Calculated properties

ilmenite NiTiO3 in R-3, (0001) surface, 18.1 Å film | MACE-MPA-0 (machine-learned potential) | surface energy 1.86 J/m^2
Co2Al3 (100) surface in C2/m, 3.7 Å thick film | EAM (force field) | surface energy 1.48 J/m^2
B2 cobalt monoaluminide (110) surface in Pm-3m, 7.9 Å thick film | EAM (force field) | surface energy 2.84 J/m^2
InGaPAs in P3m1, neutral In vacancy (next to 4 As), 32-atom cell | HSE06 (remark: doubtful) | net spin magnetic moment per cell 0.500 μ_B | highest spin magnetic moment among all atomic sites 0.062 μ_B
Ta2O5 in Cmmm, (010) surface, 13.1 Å film | PBEsol | EA 4.78 eV [observed: Ta2O5 (phase not stated): electron affinity 3.3 eV]
ZrTaSi4 in Pm | revPBE | theoretical E_gap 0.00 eV
KAlF4 in I-4m2 | PBE | unit-cell parameter a 7.315 Å | lattice constant c 3.764 Å
In2GaP2As in P3m1, Hg incorporated on the In sublattice (site 4 of 4), sublattice concentration 1/12 | PBEsol (remark: doubtful) | ΔE_sub 1.22 eV
In2Sb2TeSe5, 2D form | LDA (remark: doubtful) | EA 5.22 eV
Sn5Si3 in P-43m | PET-OMat-S (machine-learned potential) | VRH shear modulus G 30.53 GPa | Hill-averaged Young's modulus 75.02 GPa | Γ-point frequency of the computational cell's topmost phonon branch 316.5 1/cm | ΔH_mix from the Fd-3m end members Si and Sn 145.4 meV/atom
Mg2Ni3Ga in R-3m | PBEsol | D(E) averaged from about 0.4 eV below to about 0.4 eV above EF 0.548 states/eV per atom
Al5In3P4As4 in P1 | PET-OMAD-S+D3(BJ) (machine-learned potential) | heat of formation -0.31 eV per atom
MgZn3O4 in Amm2, (010) surface, 7.9 Å film | PW91 | E_vac − E_VBM 5.90 eV
Ga2NAs (11-20) surface in R3m, 7.2 Å thick film | PBEsol | theoretical minimum direct band gap 0.582 eV
Bi2Sb2SeTe2S3, Si incorporated on the Sb sublattice (3-fold site) in a sheet, doped with 25% silicon | PBE | height difference Δz between the highest and lowest atoms 7.289 Å | mean shortest interatomic distance from the doping site 2.195 Å | ΔA_atom/A_atom -1.098 %
zinc-blende aluminum monophosphide (110) surface in F-43m, 7.7 Å thick film | HSE06@PBE | E_vac − E_VBM 6.26 eV